DFT results

Calculations on a pair made of an interstitial Ni atom and substitutional Se in Si (total magnetization (μB): 1 for q = +1, 0 for q = 0) with r²SCAN (remark: such values missed their lab check) yield an emission FWHM at 0 K for electron capture in charge state +1 of 0.05 eV and a PL band width W(0 K) for hole capture by the 0 state of 0.06 eV.

With HISS, we obtain for an interstitial Ta atom in GaN (N↑ − N↓ equivalent to 1 μB at q = +4 and 0 μB at q = +3, higher-lying local minimum at q = +4) (remark: the same atoms are lower as another defect; an unsure charge correction; such values missed their lab check) an emission FWHM at 0 K for electron capture in charge state +4 of 0.43 eV.

With r²SCAN, we obtain for a pair made of a vacant C site and a Ge dopant on a Si site in 4H-CSi (P6_3mc) (Si_h–C_k site pair, total magnetization 0 μ_B (q = +2) and 1 μ_B (q = +1)) (remark: such values missed their lab check) an emission FWHM at 0 K for electron capture in charge state +2 of 0.32 eV and a PL band width W(0 K) for hole capture by the +1 state of 0.38 eV.

Calculations on a pair made of an interstitial H atom and a W dopant on a Hf site in monoclinic HfO2 (P2_1/c) (total magnetization (μB): 0 for q = +3, 1 for q = +2) with r²SCAN (remark: the pair isn't bound at some charges; such values missed their lab check) yield an emission FWHM at 0 K for electron capture in charge state +3 of 0.53 eV.

Calculations on a pair made of an interstitial K atom and a C dopant on an O site in alpha-quartz O2Si (P3_221) (total magnetization (μB): 1 for q = 0, 0 for q = -1) with r²SCAN (remark: such values missed their lab check) yield an emission FWHM at 0 K for electron capture in charge state 0 of 0.68 eV and a PL band width W(0 K) for hole capture by the -1 state of 0.67 eV.

Calculations on substitutional S in C (Fd-3m) (total magnetization (μB): 0 for q = +2, 1 for q = +1) with DD-r²SCAN (remark: such values missed their lab check) yield an emission FWHM at 0 K for electron capture in charge state +2 of 0.35 eV and a PL band width W(0 K) for hole capture by the +1 state of 0.47 eV.

Calculations on an Os dopant on an Al site in AlN (total magnetization (μB): 1 for q = +2, 0 for q = +1) with DD-r²SCAN (remark: such values missed their lab check) yield an emission FWHM at 0 K for electron capture in charge state +2 of 0.50 eV and a PL band width W(0 K) for hole capture by the +1 state of 0.47 eV.

Calculations on a pair made of an interstitial H atom and an Al dopant on a Zr site in HfO4Zr (Pc) (N↑ − N↓ equivalent to 1 μB at q = -1 and 0 μB at q = -2, higher-lying local minimum at q = -2) with DD-r²SCAN (remark: one charge is never the lowest (negative U); the host also self-traps holes; such values missed their lab check) yield a PL band width W(0 K) for hole capture by the -2 state of 0.50 eV.